* gas-phase ion-pair formation e⁻ + Ti(allyl)Cl3 → Ti(allyl)Cl2⁺ + Cl⁻ + e⁻: ωB97M-V//ωB97X-D3(BJ) (remark: not checked against measurements) 0 K thermochemical limit for the reaction 7.47 eV
* InGaZnO4 (amorphous, 6.9 surface OH per nm²), surface O atom (bonded to H and In, and to Al of the adsorbate; donating an H bond to O; 0.2 Å above the adsorbate-free surface's top heavy atom) beside reacted AlMe3 (split into C2H6Al (on O) and CH3 (on Ga)), at a coverage of 0.86/nm²: r2SCAN on r2SCAN+rVV10 geometries (remark: one small patch, and a learned potential made the glass; the surface is metastable, as it has a lower form; other products may be lower) ground-state partial charge on O from Bader analysis -1.42 e, final-state Bader charge of O, including the core-hole charge -0.87 e